Sn2Pb2Se2TeS (P4/mmm), superlattice period 1 + 1; SevenNet-l3i5 (machine-learned potential); V/N 29.6 Å^3/atom